At the DFT-PBEsol level, a (10-10) slab of manganese germanide (Mn2Ge) (P-62m) (t_film = 11.1 Å) shows a surface energy σ of 2.0 J/m².
At the DFT (LDA) level, Al2AsP(100) (Pmn21) (t_film = 5.9 Å) (remark: doubtful: it includes the strain energy of another functional's geometry) shows a surface energy σ of 1.0 J/m².
According to PET-OMat-S (machine-learned potential), a (110) slab of lanthanum platinum germanide (LaPt2Ge) (Pnma) (t_film = 7.7 Å) has a surface energy σ of 0.9 J/m².
At the DFT-r2SCAN level, a (11-20) slab of PtNi2Cu3 intermetallic (P3m1) (t_film = 5.2 Å) (remark: doubtful) shows a surface energy σ of 2.0 J/m².
At the r2SCAN+SOC level, a (010) slab of Sr2AuCu intermetallic (P21/m) (t_film = 8.9 Å) (remark: doubtful: it includes the strain energy of another functional's geometry) shows a surface energy σ of 0.6 J/m².
According to SOGGA, the (010) surface of Cd3ZnTe4 (Pmc21) (15.6 Å film) (remark: doubtful: it includes the strain energy of another functional's geometry) has a surface energy σ of 0.3 J/m².
At the DFT-PBEsol level, a (100) slab of MnFe2Ni intermetallic (I4/mmm) (t_film = 6.9 Å) (remark: doubtful) shows a surface energy σ of 3.2 J/m².
At the r2SCAN+rVV10 level, a (100) slab of CaPd4In2 intermetallic (P42/mnm) (t_film = 7.8 Å) shows a surface energy σ of 1.4 J/m².
According to DFT (LDA), a (101) slab of Ag5Cu4 intermetallic (I4/mmm) (t_film = 11.3 Å) (remark: doubtful: it includes the strain energy of another functional's geometry) has a surface energy σ of 1.5 J/m².
According to SevenNet-l3i5 (machine-learned potential), a (110) slab of V3Mo intermetallic (Cmcm) (t_film = 4.9 Å) has a surface energy σ of 3.0 J/m².
According to rev-vdW-DF2, a (110) slab of Ir4CuAl5 intermetallic (P4/mmm) (t_film = 8.4 Å) (remark: doubtful: it includes the strain energy of another functional's geometry) has a surface energy σ of 1.9 J/m².
According to DFT-PBEsol, a (10-10) slab of magnesium silver chloride (MgAgCl3) (P-31m) (t_film = 17.0 Å) has a surface energy σ of 0.3 J/m².